Calculated properties

compound	space group	system	method	remark	result
zinc-blende BP	F-43m	C_P center, charge -1, no free-carrier scattering, 1e20 defects/cm³	r2SCAN + T-matrix and Boltzmann transport	this method missed its lab check on dopants that give free carriers	mean phonon-defect scattering rate from the mass change alone (1.5 THz) 0.013 ns⁻¹; mean phonon-defect scattering rate from the mass change alone (2 THz) 0.040 ns⁻¹; mean phonon-defect scattering rate from the mass change alone (3 THz) 0.20 ns⁻¹; mean phonon-defect scattering rate from the mass change alone (4 THz) 0.64 ns⁻¹; mean phonon-defect scattering rate from the mass change alone (6 THz) 3.6 ns⁻¹; mean phonon-defect scattering rate from the mass change alone (8 THz) 16 ns⁻¹
cubic MgO	Fm-3m	Cl_O center, charge +1, no free-carrier scattering, 1e20 defects/cm³	PBEsol (partly with r2SCAN force constants) + T-matrix and Boltzmann transport	the same calculation in r2SCAN missed its lab check on dopants that give free carriers	mean phonon-defect scattering rate from the mass change alone (2 THz) 0.063 ns⁻¹; mean phonon-defect scattering rate from the mass change alone (3 THz) 0.35 ns⁻¹; mean phonon-defect scattering rate from the mass change alone (4 THz) 1.2 ns⁻¹; mean phonon-defect scattering rate from the mass change alone (6 THz) 9.3 ns⁻¹; mean phonon-defect scattering rate from the mass change alone (8 THz) 21 ns⁻¹; mean phonon-defect scattering rate from the mass change alone (12 THz) 20 ns⁻¹
baddeleyite-type HfO2	-	F_O center, threefold O site, charge +1, no free-carrier scattering, 1e20 defects/cm³	PBEsol (partly with r2SCAN force constants) + T-matrix and Boltzmann transport	the same calculation in r2SCAN missed its lab check on dopants that give free carriers; the host's anharmonic force constants fit less well than usual	mean phonon-defect scattering rate from the mass change alone (1.5 THz) 0.00037 ns⁻¹; mean phonon-defect scattering rate from the mass change alone (2 THz) 0.0011 ns⁻¹; mean phonon-defect scattering rate from the mass change alone (3 THz) 0.0074 ns⁻¹; mean phonon-defect scattering rate from the mass change alone (4 THz) 0.057 ns⁻¹; mean phonon-defect scattering rate from the mass change alone (6 THz) 0.86 ns⁻¹; mean phonon-defect scattering rate from the mass change alone (8 THz) 8.8 ns⁻¹
beta-SiC	-	Ir_C center, charge +1, no free-carrier scattering, 1e20 defects/cm³	r2SCAN + T-matrix and Boltzmann transport	this method missed its lab check on dopants that give free carriers	mean phonon-defect scattering rate from the mass change alone (2 THz) 4.5 ns⁻¹; mean phonon-defect scattering rate from the mass change alone (3 THz) 61 ns⁻¹; mean phonon-defect scattering rate from the mass change alone (4 THz) 830 ns⁻¹; mean phonon-defect scattering rate from the mass change alone (6 THz) 130 ns⁻¹; mean phonon-defect scattering rate from the mass change alone (8 THz) 65 ns⁻¹; mean phonon-defect scattering rate from the mass change alone (12 THz) 79 ns⁻¹
zinc-blende GaP	F-43m	Co_Ga center, charge -1, 3 unpaired electrons, no free-carrier scattering, 1e20 defects/cm³	HSE06 (partly with r2SCAN force constants) + T-matrix and Boltzmann transport	the same calculation in r2SCAN missed its lab check on dopants that give free carriers; leaves out scattering by the defect's spin or reorientation; the change in the bonds probably reaches beyond the atoms calculated	mean phonon-defect scattering rate from the mass change alone (0.5 THz) 0.00021 ns⁻¹; mean phonon-defect scattering rate from the mass change alone (1 THz) 0.0038 ns⁻¹; mean phonon-defect scattering rate from the mass change alone (1.5 THz) 0.023 ns⁻¹; mean phonon-defect scattering rate from the mass change alone (2 THz) 0.10 ns⁻¹; mean phonon-defect scattering rate from the mass change alone (3 THz) 1.6 ns⁻¹
diamond cubic Si	Fd-3m	Co on Si's site, charge +1, no free-carrier scattering, 1e20 defects/cm³	HSE06 (partly with r2SCAN force constants) + T-matrix and Boltzmann transport	the same calculation in r2SCAN missed its lab check on dopants that give free carriers; from a small supercell, whose images affect the defect strongly	mean phonon-defect scattering rate from the mass change alone (1 THz) 0.033 ns⁻¹; mean phonon-defect scattering rate from the mass change alone (1.5 THz) 0.19 ns⁻¹; mean phonon-defect scattering rate from the mass change alone (2 THz) 0.76 ns⁻¹; mean phonon-defect scattering rate from the mass change alone (3 THz) 11 ns⁻¹; mean phonon-defect scattering rate from the mass change alone (4 THz) 50 ns⁻¹; mean phonon-defect scattering rate from the mass change alone (6 THz) 27 ns⁻¹
cubic C	Fd-3m	Mg_C center, charge -2, no free-carrier scattering, 1e20 defects/cm³	r2SCAN + T-matrix and Boltzmann transport	this method missed its lab check on dopants that give free carriers	mean phonon-defect scattering rate from the mass change alone (4 THz) 0.047 ns⁻¹; mean phonon-defect scattering rate from the mass change alone (6 THz) 0.27 ns⁻¹; mean phonon-defect scattering rate from the mass change alone (8 THz) 1.0 ns⁻¹; mean phonon-defect scattering rate from the mass change alone (12 THz) 10 ns⁻¹; mean phonon-defect scattering rate from the mass change alone (16 THz) 64 ns⁻¹; mean phonon-defect scattering rate from the mass change alone (24 THz) 49 ns⁻¹
rhombohedral ZnInGaO4	R3m	Sb_Ga center, ordered model, neutral, 1e20 defects/cm³	r2SCAN + T-matrix and Boltzmann transport	this method missed its lab check; the real, disordered material conducts heat much less well; rough, as an atom is too loosely held to be harmonic	mean phonon-defect scattering rate from the mass change alone (0.5 THz) 0.0032 ns⁻¹; mean phonon-defect scattering rate from the mass change alone (1 THz) 0.053 ns⁻¹; mean phonon-defect scattering rate from the mass change alone (1.5 THz) 0.31 ns⁻¹; mean phonon-defect scattering rate from the mass change alone (2 THz) 1.1 ns⁻¹; mean phonon-defect scattering rate from the mass change alone (3 THz) 2.4 ns⁻¹; mean phonon-defect scattering rate from the mass change alone (4 THz) 23 ns⁻¹
bixbyite In2O3	-	W_In center, C2-symmetric In site, charge +3, no free-carrier scattering, 1e20 defects/cm³	HSE06 (partly with r2SCAN force constants) + T-matrix and Boltzmann transport	the same calculation in r2SCAN missed its lab check on dopants that give free carriers	mean phonon-defect scattering rate from the mass change alone (0.5 THz) 0.0054 ns⁻¹; mean phonon-defect scattering rate from the mass change alone (1 THz) 0.095 ns⁻¹; mean phonon-defect scattering rate from the mass change alone (1.5 THz) 0.58 ns⁻¹; mean phonon-defect scattering rate from the mass change alone (2 THz) 2.6 ns⁻¹; mean phonon-defect scattering rate from the mass change alone (3 THz) 21 ns⁻¹; mean phonon-defect scattering rate from the mass change alone (4 THz) 24 ns⁻¹
β-Ga2O3	-	N_O center, threefold (two tetrahedral Ga neighbors) O site, neutral, 1 unpaired electron, 1e20 defects/cm³	PBEsol (partly with r2SCAN force constants) + T-matrix and Boltzmann transport	the same calculation in r2SCAN missed its lab check; leaves out scattering by the defect's spin or reorientation; the longest shear waves are probably too slow	mean phonon-defect scattering rate from the mass change alone (1 THz) 6.8e-05 ns⁻¹
wurtzite ZnO	P63mc	C on O's site, neutral, 2 unpaired electrons, 1e20 defects/cm³	r2SCAN + T-matrix and Boltzmann transport	this method missed its lab check; leaves out scattering by the defect's spin or reorientation; the change in the bonds probably reaches beyond the atoms calculated; the longest shear waves are probably too slow	mean phonon-defect scattering rate from the mass change alone (0.5 THz) 4.5e-05 ns⁻¹; mean phonon-defect scattering rate from the mass change alone (1 THz) 0.00062 ns⁻¹
wurtzite GaN	-	B_Ga center, neutral, 1e20 defects/cm³	HSE06 (partly with r2SCAN force constants) + T-matrix and Boltzmann transport	the same calculation in r2SCAN missed its lab check; from a small supercell, whose images affect the defect strongly	mean phonon-defect scattering rate from the mass change alone (1 THz) 0.029 ns⁻¹; mean phonon-defect scattering rate from the mass change alone (1.5 THz) 0.14 ns⁻¹; mean phonon-defect scattering rate from the mass change alone (2 THz) 0.43 ns⁻¹; mean phonon-defect scattering rate from the mass change alone (3 THz) 2.0 ns⁻¹; mean phonon-defect scattering rate from the mass change alone (4 THz) 6.1 ns⁻¹; mean phonon-defect scattering rate from the mass change alone (6 THz) 41 ns⁻¹
wurtzite AlN	P63mc	As_Al center, charge -2, As relaxed off the site, no free-carrier scattering, 1e20 defects/cm³	HSE06 (partly with r2SCAN force constants) + T-matrix and Boltzmann transport	the same calculation in r2SCAN missed its lab check on dopants that give free carriers; from a small supercell, whose images affect the defect strongly	mean phonon-defect scattering rate from the mass change alone (2 THz) 0.44 ns⁻¹; mean phonon-defect scattering rate from the mass change alone (3 THz) 3.0 ns⁻¹; mean phonon-defect scattering rate from the mass change alone (4 THz) 15 ns⁻¹; mean phonon-defect scattering rate from the mass change alone (6 THz) 170 ns⁻¹; mean phonon-defect scattering rate from the mass change alone (8 THz) 60 ns⁻¹; mean phonon-defect scattering rate from the mass change alone (12 THz) 56 ns⁻¹
zinc-blende GeSi	-	Se_Ge center, ordered model, charge +1, 1 unpaired electron, no free-carrier scattering, 1e20 defects/cm³	PBEsol (partly with r2SCAN force constants) + T-matrix and Boltzmann transport	the same calculation in r2SCAN missed its lab check on dopants that give free carriers; leaves out scattering by the defect's spin or reorientation; from a small supercell, whose images affect the defect strongly; the real, disordered material conducts heat much less well	mean phonon-defect scattering rate from the mass change alone (0.5 THz) 9.2e-05 ns⁻¹; mean phonon-defect scattering rate from the mass change alone (1 THz) 0.0017 ns⁻¹; mean phonon-defect scattering rate from the mass change alone (1.5 THz) 0.011 ns⁻¹; mean phonon-defect scattering rate from the mass change alone (2 THz) 0.067 ns⁻¹; mean phonon-defect scattering rate from the mass change alone (3 THz) 0.81 ns⁻¹; mean phonon-defect scattering rate from the mass change alone (4 THz) 0.71 ns⁻¹
β-Si3N4	-	Nb_Si center, charge +1, no free-carrier scattering, 1e20 defects/cm³	HSE06 (partly with r2SCAN force constants) + T-matrix and Boltzmann transport	the same calculation in r2SCAN missed its lab check on dopants that give free carriers; this method makes the pure crystal's conductivity far too high	mean phonon-defect scattering rate from the mass change alone (2 THz) 0.83 ns⁻¹; mean phonon-defect scattering rate from the mass change alone (3 THz) 7.3 ns⁻¹; mean phonon-defect scattering rate from the mass change alone (4 THz) 25 ns⁻¹; mean phonon-defect scattering rate from the mass change alone (6 THz) 160 ns⁻¹; mean phonon-defect scattering rate from the mass change alone (8 THz) 88 ns⁻¹; mean phonon-defect scattering rate from the mass change alone (12 THz) 60 ns⁻¹
zinc-blende InAs	F-43m	Se on As's site, charge +1, no free-carrier scattering, 1e20 defects/cm³	HSE06 (partly with r2SCAN force constants) + T-matrix and Boltzmann transport	the same calculation in r2SCAN missed its lab check on dopants that give free carriers	mean phonon-defect scattering rate from the mass change alone (0.5 THz) 6.9e-05 ns⁻¹; mean phonon-defect scattering rate from the mass change alone (1 THz) 0.0017 ns⁻¹; mean phonon-defect scattering rate from the mass change alone (1.5 THz) 0.024 ns⁻¹; mean phonon-defect scattering rate from the mass change alone (2 THz) 0.028 ns⁻¹
alpha-Al2O3	R-3c	Li_Al center, charge -2, no free-carrier scattering, 1e20 defects/cm³	HSE06 (partly with r2SCAN force constants) + T-matrix and Boltzmann transport	the same calculation in r2SCAN missed its lab check on dopants that give free carriers	mean phonon-defect scattering rate from the mass change alone (2 THz) 0.038 ns⁻¹; mean phonon-defect scattering rate from the mass change alone (3 THz) 0.19 ns⁻¹; mean phonon-defect scattering rate from the mass change alone (4 THz) 0.62 ns⁻¹; mean phonon-defect scattering rate from the mass change alone (6 THz) 3.4 ns⁻¹; mean phonon-defect scattering rate from the mass change alone (8 THz) 15 ns⁻¹; mean phonon-defect scattering rate from the mass change alone (12 THz) 23 ns⁻¹